First-principles data

WSTe (space group R3m), 2D sheet, N = 2 layers by LDA (remark: doubtful) -> electron affinity 5.82 eV
CrPI (space group R3m), sheet, 1 layer by LDA -> computed band gap 0.00 eV
MgSiO3(001) surface (space group Pnma), 9.7 Å slab by PBE -> surface energy 1.26 J/m²
Sc2GaN3 (space group Immm), S substituting for N (site 1 of 2), 1 in 15 by PW91 (remark: doubtful: it includes the strain energy of another functional's geometry) -> substitution energy 1.60 eV
ordered Hf0.5Zr0.5O2(110) surface (space group I41/a), 5.4 Å slab by TPSS -> ionization potential 5.23 eV
ordered InSe0.75S0.25 (space group Pm), 2D sheet, N = 2 layers by HSE06@PBE (remark: doubtful) -> electron affinity 4.26 eV
Pd (space group I4/mmm), neutral B interstitial, under +1% of biaxial strain in the (001) plane, 27-atom cell by PBEsol (remark: doubtful) -> density of states within about 0.4 eV of the Fermi level 1.389 states/eV per atom
C, substitutional P in a sheet, doped with 3.12% phosphorus by PBE -> electron affinity 4.22 eV
LaNi2SnSi(100) surface (space group I4mm), 6.4 Å slab by r2SCAN -> surface energy 1.33 J/m²
Si3N4, (0001)-oriented slab, thickness t ≈ 7 Å by LDA -> lattice constant a 7.590 Å, mean distance to the nearest neighbour 1.673 Å, height between the outermost atoms 6.354 Å
Li2GeO3(100) surface (space group Cmc21), 9.6 Å slab by RPBE (remark: doubtful: it includes the strain energy of another functional's geometry) -> surface energy 0.45 J/m²
Ru2Si (space group Pnma), neutral vacancy on the Ru sublattice (site 2 of 2), supercell size: 24 atoms, chemical potential limit: Ru-rich by PET-OMat-S (machine-learned potential) -> defect formation energy 1.61 eV
ordered PtSe1.5Te0.5 (space group P3m1), 2D sheet, N = 3 layers by LDA -> density of states within about 0.2 eV of the Fermi level 0.290 states/eV per atom
Ta2WMo3C3N3 (space group P31m) by PET-OMat-S (machine-learned potential) -> energy of formation -0.35 eV per atom
InGa5Al2P6Sb2 (space group Fmm2) by GFN1-xTB (tight binding) -> shear modulus (Hill average) 31.48 GPa, Young's modulus (Hill average) 81.77 GPa, highest zone-centre vibration of the computed cell 371.0 cm⁻¹, energy of mixing from Ga3AlP3Sb and In3AlP3Sb in the Pmm2 structure -72.04 meV/atom, Poisson's ratio (Hill average) 0.299, Vickers hardness (empirical estimate) 4.753 GPa
In2GaPAs2(11-20) surface (space group P3m1), 8.4 Å slab by PBE -> mean distance to the nearest neighbour 2.522 Å, distance between the film's outermost nuclei 7.204 Å, shortest distance between two atoms 2.383 Å
rock-salt ZnO(001) surface (space group Fm-3m), 19.2 Å slab by vdW-DF-cx -> surface energy 1.19 J/m²
ordered Ge0.375Si0.625 (space group Amm2), neutral vacancy on the Si sublattice (next to 4 Si), in-plane strain: +4.5% biaxial, plane: (001), cell size: 32 atoms, μ_Ge at the Ge-rich limit by PBEsol (remark: doubtful) -> defect formation energy 3.50 eV
Ga3Al3As3SbP2 (space group P31m), substitutional Si on the Ga site, 1/9 substitution by WC (remark: doubtful: it includes the strain energy of another functional's geometry) -> substitution energy 1.18 eV
FeCo3PtNi3 (space group P-4m2) by PBEsol -> lattice constant a 3.554 Å, lattice constant c 7.063 Å, density 11.24 g/cm³, mean distance to the nearest neighbour 2.472 Å, mean distance from Fe to its 12 nearest neighbours 2.477 Å
SnGeSi4O12 (space group C2) by WC -> hole mass (harmonic mean over directions) 3.008 m_e
HfSn3S7Se (space group P3m1), neutral Se-on-S antisite (site 4 of 7), 36-atom cell, from the pure elements by PET-MAD-S 1.6+D3(BJ) (machine-learned potential) -> defect formation energy 0.28 eV
GaAl5N6 (space group P3m1), neutral vacancy on the Ga sublattice, 48-atom supercell by PBEsol (remark: doubtful: the moment doesn't fit the electron count, so bands are partly filled on this k-mesh) -> computed widest gap near the Fermi level 2.549 eV, computed gap between filled and empty levels 0.000 eV
Sn3Ge4SeTe6 (space group Cm), substitutional Al on the Ge site (site 1 of 4), 1/12 substitution by r2SCAN -> lattice constant a 7.799 Å, lattice constant b 4.262 Å, lattice constant c 24.93 Å, mean distance from the doped site to its 6 nearest neighbours 2.963 Å, change in volume per atom -0.719 %